First-principles data

ruthenium cobalt nickel silicide RuCo$_2$NiSi$_8$ (Pmmm, #47), under biaxial strain of +1.5% in the (001) plane, other dimensions fixed by r²SCAN -> nearest-neighbor distance averaged over all atoms 2.335 angstrom, shortest bond length from Ru to its first coordination sphere 2.442 angstrom, maximum first-shell Ru–neighbour separation r$_{max}$ 2.457 angstrom
rhenium molybdenum oxide ReMoO$_6$ (P4/mmm, #123), with the lattice vectors of CrMoO$_6$ by GGA-PBE -> nearest-neighbor distance averaged over all atoms 1.847 angstrom, mean bond length between the Re site and its 6 nearest neighbours 1.846 angstrom
intermetallic Mg$_6$ZnSn (P4/mmm, #123), with the lattice vectors of Mg$_6$HgSn by GGA-PBE -> nearest-neighbor distance averaged over all atoms 3.108 angstrom, mean bond length between the Zn site and its 12 nearest neighbours 3.111 angstrom
NbS2, sheet by GGA-PBE -> nearest-neighbor distance averaged over all atoms 2.482 angstrom, out-of-plane distance between the outermost atoms 3.122 angstrom, lattice constant a 3.343 angstrom, mean bond length between the Nb site and its 6 nearest neighbours 2.482 angstrom
hafnium tungsten nitride HfW$_2$N$_3$ (P-3m1, #164), with the lattice vectors of HfTi$_2$N$_3$ by GGA-PBEsol -> nearest-neighbor distance averaged over all atoms 2.136 angstrom, mean bond length between the W site and its 6 nearest neighbours 2.150 angstrom
gold indium arsenide Au$_2$InAs (Pmn2$_1$, #31), with the lattice vectors of Pt$_2$InAs by DFT-LDA -> nearest-neighbor distance averaged over all atoms 2.629 angstrom, mean bond length between the Au site and its 9 nearest neighbours 2.758 angstrom
barium scandium tin oxide BaSc$_2$SnO$_6$ (P4/mmm, #123), with the lattice vectors of BaAl$_2$SnO$_6$ by GGA-PBEsol -> nearest-neighbor distance averaged over all atoms 2.017 angstrom, mean bond length between the Sc site and its 6 nearest neighbours 1.897 angstrom
WTaCN (Pm, #6), under biaxial strain of +4.5% in the (001) plane, other dimensions fixed by r²SCAN -> nearest-neighbor distance averaged over all atoms 2.237 angstrom, shortest bond length from W to its first coordination sphere 2.189 angstrom, maximum first-shell W–neighbour separation r$_{max}$ 2.340 angstrom
intermetallic MnFePtNi$_5$ (Immm, #71), +2% [001] uniaxial strain, lateral dimensions fixed by GGA-PBEsol -> nearest-neighbor distance averaged over all atoms 2.532 angstrom, shortest bond length from Ni to its first coordination sphere 2.532 angstrom, maximum first-shell Ni–neighbour separation r$_{max}$ 2.554 angstrom
Hf2Pt3Se10 (P-3m1), on the lattice of Ti2Pt3Se10 by PBE+D3(BJ) -> nearest-neighbor distance averaged over all atoms 2.559 angstrom, mean bond length between the Hf site and its 6 nearest neighbours 2.654 angstrom
intermetallic Ag$_5$CuSn$_2$ (Pmm2, #25), under biaxial strain of +3% in the (001) plane, other dimensions fixed by GGA-PBEsol -> nearest-neighbor distance averaged over all atoms 2.901 angstrom, shortest bond length from Ag to its first coordination sphere 2.885 angstrom, maximum first-shell Ag–neighbour separation r$_{max}$ 3.097 angstrom
rock-salt MnS (Fm-3m, #225), with the lattice vectors of CdS by GGA-PBEsol -> nearest-neighbor distance averaged over all atoms 2.704 angstrom, mean bond length between the Mn site and its 6 nearest neighbours 2.704 angstrom